{"formula": "YLuAl2O6", "sg": "P-3m1", "xc": "HSE06@PBE", "calculated bandgap energy [eV]": 5.43}
{"formula": "alpha-quartz germanium dioxide", "experimental value": "band gap = 6.6 eV (hexagonal, quartz type)", "xc": "PBE", "calculated bandgap energy [eV]": 2.84}
{"formula": "Ga5AlP5As", "sg": "Cm", "case": "-1% biaxial strain in the (001) plane", "xc": "vdW-DF2", "calculated bandgap energy [eV]": 0.83}
{"formula": "zinc blende gallium phosphide", "case": "+2.4% equibiaxial strain in (001)", "experimental value": "GaP (F-43m): band gap = 2.25 eV (p-type)", "xc": "PBEsol+D3", "calculated bandgap energy [eV]": 1.18}
{"formula": "wurtzite ZnS", "sg": "P63mc", "case": "+1.5% uniaxial strain along [0001]", "experimental value": "unstrained ZnS (2H, P63mc): band gap = 3.91 eV (2 K, gap at Gamma)", "xc": "LDA+U", "calculated bandgap energy [eV]": 2.31}
{"formula": "MnBi2Se2Te2", "sg": "R3m", "case": "+2% biaxial strain in the (0001) plane, other dimensions held", "xc": "LDA", "calculated bandgap energy [eV]": 0.40}
{"formula": "BiSbTe3", "case": "sheet", "xc": "vdW-DF-cx", "calculated bandgap energy [eV]": 0.87}
{"formula": "LuVO3", "sg": "Pm-3m", "case": "on the lattice of LaVO3", "xc": "PBEsol", "calculated bandgap energy [eV]": 0.00}